Computed values

Crystal; Symmetry; System; Functional; Remark; Result
bare, unpassivated (0001) surface of the α polymorph of Al2O3; -; "C atom (in CH3; bonded to 3 H, and to Al of the surface) of reacted SiMe3(OMe) (split into C3H9OSi (on Al and O) and CH3 (on Al)), coverage 0.73 per nm²"; r2SCAN ΔSCF on r2SCAN+rVV10 geometries; "not checked against measurements; other products may be lower"; "core-level C 1s binding-energy shift (relative to C bonded to 3 H and Si in gaseous SiMe3(OMe)) -1.75 eV; initial-state part of the C 1s shift (relative to C bonded to 3 H and Si in gaseous SiMe3(OMe)) -0.73 eV; final-state (screening) part of the C 1s shift (relative to C bonded to 3 H and Si in gaseous SiMe3(OMe)) -1.02 eV"
SiO2(101) (α-cristobalite, single SiOH: 4.9 nm⁻²); -; "C atom (in a molecule with no bond to the surface; bonded to 2 H, O and C) of intact adsorbed EtOH, coverage 0.61 per nm²"; r2SCAN ΔSCF on r2SCAN+rVV10 geometries; not checked against measurements; "core-level C 1s binding-energy shift (relative to C bonded to 2 H, O and C in gaseous EtOH) 0.26 eV; initial-state part of the C 1s shift (relative to C bonded to 2 H, O and C in gaseous EtOH) 0.98 eV; final-state (screening) part of the C 1s shift (relative to C bonded to 2 H, O and C in gaseous EtOH) -0.72 eV"
bare Mo(110) surface; -; C atom (bonded to H, 2 C and Co, and to 2 Mo of the surface) of intact adsorbed CoCp2, coverage 0.89 per nm²; RPBE ΔSCF on r2SCAN+rVV10 geometries; "not checked against measurements; partly dissociated, with a bond stretched by over 18%"; core-level C 1s binding-energy shift (relative to C bonded to 4 H in gaseous CH4, after adding the adsorbate-free surface's work function) -1.52 eV
a-InGaZnO4 (6.9 OH/nm²); -; "C atom (bonded to 3 H and N; one of 6 alike) of intact adsorbed SiH(NMe2)3, coverage 0.86 per nm²"; PBEsol ΔSCF on r2SCAN+rVV10 geometries; "not checked against measurements; one small patch, and a learned potential made the glass; the surface is metastable, as it has a lower form; at best metastable, as a reacted form is lower"; core-level C 1s binding-energy shift (relative to C bonded to 3 H and N in gaseous SiH(NMe2)3) -0.83 eV
(2×2)-O_fcc/Ir(111) at θ_O = 0.25; -; "C atom (bonded to 3 H and C; 2.7 Å above the adsorbate-free surface's top heavy atom) of intact adsorbed Ru(EtCp)2, coverage 0.98 per nm²"; RPBE ΔSCF on r2SCAN+rVV10 geometries; "not checked against measurements; partly dissociated, with a bond stretched by over 18%; the hole is probably overscreened in this small cell"; core-level C 1s binding-energy shift (relative to C bonded to 3 H and C in gaseous Ru(EtCp)2, after adding the adsorbate-free surface's work function) -0.06 eV
clean C54-TiSi2(001); -; "C atom (in C4H10N; bonded to 2 H, N and C; one of 2 alike) of reacted Ta(NtBu)(NEt2)3 (split into C12H29N3Ta (on Si and Ti) and C4H10N (on Si and Ti)), coverage 0.64 per nm²"; RPBE ΔSCF on r2SCAN+rVV10 geometries; "not checked against measurements; the thin slab distorts; the surface is metastable, as it has a lower form; other products may be lower"; core-level C 1s binding-energy shift (relative to C bonded to 2 H, N and C in gaseous Ta(NtBu)(NEt2)3, after adding the adsorbate-free surface's work function) -1.23 eV
clean NiSi(010) surface (indexed in Pnma with b as the shortest axis); -; C atom (bonded to 3 H and O) of intact adsorbed SiMe3(OMe), coverage 0.89 per nm²; r2SCAN ΔSCF on r2SCAN+rVV10 geometries; "not checked against measurements; the thin slab distorts; the surface is metastable, as it has a lower form"; "core-level C 1s binding-energy shift (relative to C bonded to 3 H and O in gaseous SiMe3(OMe), after adding the adsorbate-free surface's work function) -0.53 eV; initial-state part of the C 1s shift (relative to C bonded to 3 H and O in gaseous SiMe3(OMe), after adding the adsorbate-free surface's work function) 1.98 eV; final-state (screening) part of the C 1s shift (relative to C bonded to 3 H and O in gaseous SiMe3(OMe), after adding the adsorbate-free surface's work function) -2.51 eV"
Ru(0001)-(2×2) with 0.25 ML of O in hcp sites; -; "C atom (in CO; bonded to O, and to Ru of the surface) of reacted Cr(CO)6 (split into C5CrO5 (on Ru) and CO (on Ru)), coverage 0.99 per nm²"; PBEsol ΔSCF on r2SCAN+rVV10 geometries; "not checked against measurements; other products may be lower"; core-level C 1s binding-energy shift (relative to C bonded to O and Cr in gaseous Cr(CO)6, after adding the adsorbate-free surface's work function) -2.58 eV
OH-terminated m-HfO2(-111) (terminal OH: 2.3 nm⁻², bridging OH: 2.3 nm⁻²); -; "C atom (in C6H16HfN2; bonded to 2 H, N and C; C-N 1.49 Å, C-C 1.53 Å) of the adsorbed product of the step O-H* + O-Hf(NEtMe)3* → (O)2Hf(NEtMe)2* + HNEtMe (earlier: Hf(NEtMe)4 binds at O-H and loses NEtMe as HNEtMe), coverage 0.76 per nm²"; r2SCAN ΔSCF on r2SCAN+rVV10 geometries; "not checked against measurements; the product may have lower forms"; "core-level C 1s binding-energy shift (relative to C bonded to 2 H, N and C in gaseous Hf(NEtMe)4) -0.92 eV; initial-state part of the C 1s shift (relative to C bonded to 2 H, N and C in gaseous Hf(NEtMe)4) 0.24 eV; final-state (screening) part of the C 1s shift (relative to C bonded to 2 H, N and C in gaseous Hf(NEtMe)4) -1.16 eV"
bare NiAl (110) substrate; -; "C atom (in CH3; bonded to 3 H, and to Al and 2 Ni of the surface) of reacted ZnMe2 (split into CH3Zn (on Al and Ni) and CH3 (on Al and Ni)), coverage 1.08 per nm²"; PBEsol ΔSCF on r2SCAN+rVV10 geometries; "not checked against measurements; other products may be lower"; core-level C 1s binding-energy shift (relative to C bonded to 3 H and Zn in gaseous ZnMe2, after adding the adsorbate-free surface's work function) -0.72 eV
bare CoSi2(111), ending in a Si-Co-Si trilayer; -; "C atom (bonded to 3 H and Si; one of 3 alike) of intact adsorbed SiMe3(OMe), coverage 0.91 per nm²"; r2SCAN ΔSCF on r2SCAN+rVV10 geometries; "not checked against measurements; the hole is probably overscreened in this small cell"; "core-level C 1s binding-energy shift (relative to C bonded to 3 H and Si in gaseous SiMe3(OMe), after adding the adsorbate-free surface's work function) -0.16 eV; final-state (screening) part of the C 1s shift (relative to C bonded to 3 H and Si in gaseous SiMe3(OMe), after adding the adsorbate-free surface's work function) -1.68 eV"
C; Fd-3m; B on C's site, charge -1, atom: C with 3 C at 1.53 Å and 1 B at 1.58 Å, 1.6 Å from the defect; HSE06 ΔSCF on r2SCAN geometries; such values missed their lab check; core-level C 1s binding-energy shift (relative to the perfect crystal) -2.25 eV